Calculated properties

Compound  Space group  Case  Method  Remark  Result
Sn4Ge2Se3Te3  P2/m  at 4 GPa  r²SCAN  -  longest Te bond length in the first coordination shell 3.103 Å; relative change in volume ΔV/V_0 -6.603 %
PbSn2ZnTe4  Pmm2  -  r²SCAN  doubtful: two programs disagree under PBEsol  longest Te bond length in the first coordination shell 3.515 Å
CTe2  Pbcn  +2.4% biaxial strain in the (001) plane  HSE06+D3  -  longest Te bond length in the first coordination shell 1.895 Å
SbIn3S4Te2  Cm  -0.8% uniaxial strain along [001]  HSE06  -  longest Te bond length in the first coordination shell 3.024 Å
InGa5Te3Se3  Cm  at 1 GPa  r2SCAN+D3(BJ)  -  longest Te bond length in the first coordination shell 2.806 Å; relative change in volume ΔV/V_0 -4.387 %
Pt3TiTeSe7  Cm  -0.8% biaxial strain in the (001) plane  r2SCAN+D3(BJ)  -  longest Te bond length in the first coordination shell 2.883 Å; strain along the (001) plane normal 0.474 %
C8H6N2O2Te4  P-1  -1.5% biaxial strain in the (010) plane  r2SCAN+D3(BJ)  -  longest Te bond length in the first coordination shell 2.083 Å; strain along the (010) plane normal 0.657 %
ordered Cd0.6Zn0.4S0.2Te0.8  Cm  at 3 GPa  HSE06  -  longest Te bond length in the first coordination shell 2.793 Å; relative change in volume ΔV/V_0 -5.632 %
Hf3PtS4Te4  P2/m  +3% biaxial strain in the (100) plane  r2SCAN+D3(BJ)  -  longest Te bond length in the first coordination shell 2.961 Å; strain along the (100) plane normal -2.405 %
ordered PtGeTe0.5Se0.5  P2_1  +1% uniaxial strain along [010]  HSE06  -  longest Te bond length in the first coordination shell 2.643 Å; mean strain normal to the load axis -0.196 %
PdTe5  C2/m  +1% biaxial strain in the (001) plane  r²SCAN  -  longest Te bond length in the first coordination shell 3.689 Å; strain along the (001) plane normal -0.824 %
ordered Zn0.6Hg0.4S0.8Te0.2  Imm2  -  r²SCAN  -  longest Te bond length in the first coordination shell 2.785 Å
Cd3BeS2Te2  Pm  +0.75% biaxial strain in the (001) plane  HSE06  -  longest Te bond length in the first coordination shell 2.892 Å; strain along the (001) plane normal -0.534 %
Te2O3F2  P-1  +3.6% uniaxial strain along [100]  r2SCAN+D3(BJ)  -  longest Te bond length in the first coordination shell 2.509 Å; mean strain normal to the load axis -0.922 %
MgHg2Zn3Te6  Pmm2  at 4 GPa  HSE06  -  longest Te bond length in the first coordination shell 2.759 Å; relative change in volume ΔV/V_0 -7.465 %
ZrSnTe10  Amm2  -  r2SCAN+rVV10  -  longest Te bond length in the first coordination shell 3.950 Å
ordered GeSe0.25Te0.75  Pm  -0.8% uniaxial strain along [100]  r2SCAN+rVV10  -  longest Te bond length in the first coordination shell 3.311 Å; mean strain normal to the load axis 0.171 %
ordered In1.5Ga0.5S2Te  Cm  at 4.5 GPa  r²SCAN  -  longest Te bond length in the first coordination shell 2.735 Å; relative change in volume ΔV/V_0 -13.01 %
Pb3MgHg2Te6  Cmmm  at 2 GPa  r²SCAN  -  longest Te bond length in the first coordination shell 3.207 Å; relative change in volume ΔV/V_0 -4.061 %
HfZr2STe5  Cm  +0.5% biaxial strain in the (001) plane  r2SCAN+D3(BJ)  -  longest Te bond length in the first coordination shell 2.930 Å; strain along the (001) plane normal -0.354 %
Mo3PtS7Te  Pm  -2.4% uniaxial strain along [100]  r2SCAN+D3(BJ)  -  longest Te bond length in the first coordination shell 2.720 Å; mean strain normal to the load axis 0.512 %
monoclinic NbTe2  C2/m  +1.5% biaxial strain in the (010) plane  r²SCAN  -  longest Te bond length in the first coordination shell 2.959 Å; strain along the (010) plane normal -0.647 %
W3ZrS6Te2  Imm2  -  r2SCAN+D3(BJ)  -  longest Te bond length in the first coordination shell 2.730 Å
Ge3Sn2SeTe4  Imm2  -  HSE06  -  longest Te bond length in the first coordination shell 3.419 Å
beta-TeO2  -  at 6 GPa  HSE06+D3  -  longest Te bond length in the first coordination shell 2.114 Å; relative change in volume ΔV/V_0 -12.95 %
W2TiS5Te  Cm  -1% biaxial strain in the (001) plane  HSE06+D3  -  longest Te bond length in the first coordination shell 2.789 Å; strain along the (001) plane normal 0.763 %
HfTaTeSSe2  C2/m  +1.6% biaxial strain in the (010) plane  r2SCAN+D3(BJ)  -  longest Te bond length in the first coordination shell 2.844 Å; strain along the (010) plane normal -0.357 %